First-principles data

Q: What does r2SCAN give for BaSrCu₂S₃ (space group Pmmm)?
A: The calculated bandgap is 0.47 eV.

Q: What does r2SCAN give for LaNb6Ga4B8 (space group Cmmm) (no spin)?
A: The enthalpy of formation is -0.61 eV per atom.

Task: estimate the r2SCAN result for Cr3In (space group Immm).
Answer: ρ 7.03 g cm⁻³, E_coh per atom 3.08 eV per atom and DOS at the Fermi level 0.238 per eV per atom

Task: estimate the r2SCAN result for Y₁₂MnCo₄Pb (space group Immm).
Answer: modulus of rigidity (G) 31 GPa and elastic modulus 78 GPa

Task: estimate the r2SCAN result for SrTiC (space group P4/nmm).
Answer: ρ 3.12 g cm⁻³, ΔE vs. competing phases 276 meV atom⁻¹, E_coh per atom 5.07 eV per atom and DOS at the Fermi level 0.46 per eV per atom

Task: estimate the r2SCAN result for BiPt₂O₄ (space group I4₁/a).
Answer: net spin moment 0.00 μB/atom

Q: What does r2SCAN give for Mn₄Ni₂As (space group P4/mmm)?
A: The maximum local moment m_max is 3.83 Bohr magnetons, the saturation magnetization is 0.00 T, the spin polarization ratio at the Fermi energy (absolute value) is 0.00 % and the energy of the lowest non-ferromagnetic order relative to the ferromagnetic state is -19 meV per magnetic atom.

Q: What does PET-OMat, harmonic, on a structure that the potential relaxed and DFT didn't give for FeNi2Au (space group Cmcm)?
A: The wavenumber of the lowest-lying q = 0 optical phonon computed with an ML potential (negative for an unstable mode) is 8 cm⁻¹, the maximum phonon frequency at Γ from a machine-learned interatomic potential (no NAC) is 284 cm⁻¹, the lowest phonon frequency at cell-doubling wavevectors from a machine-learning potential (negative if imaginary) is 3 cm⁻¹, the frequency of the most unstable phonon mode with a machine-learned interatomic potential (negative, or 0 if all modes are stable) is 0 cm⁻¹, the MLIP maximum phonon frequency is 300 cm⁻¹ and the average phonon frequency from a machine-learning interatomic potential is 172 cm⁻¹.

Q: What does r2SCAN give for ScTa3 (space group Pm)?
A: The net spin moment is 0.00 μB/atom.

Q: What does r2SCAN give for TcAu₂Tl₅ (space group P321) (spin polarization neglected)?
A: The enthalpy of formation is 0.04 eV per atom.

Q: What does r2SCAN give for Cr2WN3 (space group P63/mmc)?
A: The maximum local moment m_max is 2.36 Bohr magnetons, the saturation magnetization is 0.00 T, the spin polarization ratio at the Fermi energy (absolute value) is 0.00 % and the energy of the lowest non-ferromagnetic order relative to the ferromagnetic state is -137 meV per magnetic atom.

Task: estimate the r2SCAN result for a (112)-oriented surface of CsTiS₂ (space group I4̄m2) (remark: may be polar).
Answer: surface energy 0.27 J/m^2

Q: What does PBEsol+DMFT at 600 K with U = 6.3 eV and a fixed double counting give for Th₂Tc₃Fe (space group C2/m) (u: 6.3, double counting: fixed, kelvin: 600)?
A: The magnetic-ion contribution to the states at the poorer edge of the DMFT gap (0 if there is no gap or a wide band sets it) is 0.00 %.

Task: estimate the r2SCAN result for Mn3Zn (space group Pmmn).
Answer: bulk modulus 86 GPa

Task: estimate the r²SCAN+rVV10 result for SnSiF (space group R3̄m).
Answer: cell volume per atom 24.0 Å^3/atom

Q: What does r2SCAN give for CuIn₃Si₂ (space group P1̄)?
A: The enthalpy of formation is 0.01 eV per atom.